## zinc-blende AlP (F-43m), [110] axis strained by +3.6%, remaining dimensions unchanged
PBE results
hole effective mass (harmonic mean over directions): 0.336 m_e
strain-induced change in total energy: 12.35 meV/atom
applied uniaxial stress (σ > 0 for tension): 5.132 GPa